DFT results

crystal  symmetry  case  experimental value  method  remark  result
LaCuZnGa₂  I4̄m2  (100) facet, d_slab = 8.5 Å  -  BEEF-vdW  doubtful: it includes the strain energy of another functional's geometry  surface energy 1.21 J/m2
Zr₂Zn₃  P4/mbm  (100) facet, d_slab = 12.9 Å  -  LDA  -  E_vac − EF 3.61 eV
C  P6/mmm  sheet, 1 layer  C (graphene): work function = 4.5 eV (monolayer, neutral graphene)  r²SCAN  doubtful  E_vac − EF 4.27 eV
Ag₃CuAl₃  I4mm  cobalt on the silver site (next to 4 Ag, 5 Al and 4 Cu), 1 in every 15 substituted  -  HSE06  -  DOS near EF (about ±0.4 eV) 0.202 states/eV per atom
Mg2Rh3Ge2  R-3m  (10-11) surface, 10.9 Å film  -  r²SCAN+SOC  -  DOS near EF (about ±0.2 eV) 0.488 states/eV per atom
BaMnPF  P4/nmm  (100) facet, d_slab = 5.9 Å  -  GGA-PBEsol  -  DOS near EF (about ±0.2 eV) 0.321 states/eV per atom; spin polarization near the Fermi level -29.11 %; largest on-site spin moment 2.143 μ_B
NbNi  P4/mmm  (110) facet, d_slab = 13.4 Å  -  HSE12s  -  DOS near EF (about ±0.2 eV) 0.759 states/eV per atom
BaCu₂Al  P6₃/mmc  (101̄0) facet, d_slab = 11.1 Å  -  HSE06  doubtful: it includes the strain energy of another functional's geometry  surface energy 0.96 J/m2